| formula | system | method | remark | adsorbate-induced vacuum level shift relative to the adsorbate-free surface [eV] |
|---|---|---|---|---|
| OH-terminated β-Ga$_2$O$_3$(010) with 5.8 terminal and 5.8 bridging hydroxyls per nm² | adsorbed product of the step O-H* + O-Sn(NMe2)3* → (O)2Sn(NMe2)2* + HNMe2 (earlier: Sn(NMe2)4 binds at O-H and loses NMe2 as HNMe2), adsorbate coverage of 0.73 per nm² | r2SCAN on r2SCAN+rVV10 geometries | the product may have lower forms | 0.16 |
| hydroxylated α-Al$_2$O$_3$(0001) surface with 15.3 bridging OH groups per nm² | adsorbed product of the step O-H* + O-WCl4* → (O)2WCl3* + HCl (earlier: WCl5 binds at O-H and loses Cl as HCl), adsorbate coverage of 0.73 per nm² | r2SCAN on r2SCAN+rVV10 geometries | the product may have lower forms | 1.65 |
| pristine monoclinic HfO$_2$(-111) | intact adsorbed BF3, adsorbate coverage of 0.76 per nm² | r2SCAN on r2SCAN+rVV10 geometries | - | 0.55 |
| amorphous SiO$_2$ slab with 2.1 –OSiMe3/nm² and 2.1 OH/nm² on its surface | reacted benzaldehyde (turned into C8H9O (with CH3 from the slab, on Si)), adsorbate coverage of 0.69 per nm² | r2SCAN on r2SCAN+rVV10 geometries | one small patch, and a learned potential made the glass; the surface is metastable, as it has a lower form; other products may be lower | -0.01 |
| zinc-blende ZnS(110), with one H2S for each top Zn, a third of them split into SH and H | reacted atomic O (turned into OH (with H from the slab, on S)), coverage 0.82 per nm² | r2SCAN on r2SCAN+rVV10 geometries | the surface is metastable, as it has a lower form; other products may be lower | -0.09 |
| hydroxyl-covered monoclinic ZrO$_2$(-111) with a bridging OH density of 4.5 × 10¹⁴ cm⁻² | intact adsorbed AlMe2Cl, adsorbate coverage of 0.75 per nm² | r2SCAN on r2SCAN+rVV10 geometries | partly dissociated, with a bond stretched by over 18%; a bond of the surface opens | 0.45 |
| Si(100)-(2×1), with one OH and one H on each dimer, and every OH on the same side of the row | intact adsorbed benzotriazole, coverage 0.85 per nm² | r2SCAN on r2SCAN+rVV10 geometries | the surface is metastable, as it has a lower form | -0.34 |
| bare InP (110) substrate | adsorbed product of the step H2S → SH* + H* (H2S dissociates at a bond to H), adsorbate coverage of 0.68 per nm² | r2SCAN on r2SCAN+rVV10 geometries | the product may have lower forms | 0.26 |